First-principles data

Task: estimate the r²SCAN result for the (102) surface of berthierite (FeSb$_{2}$S$_{4}$) (top layer Sb, then S, from the bulk band edges).
Answer: ionization potential (IP) 4.80 eV